Compound  Symmetry  Theory  Density of states within about 0.4 eV of the Fermi level [states/eV per atom]
TiAg2Al  Fm-3m  DFT (LDA)  0.718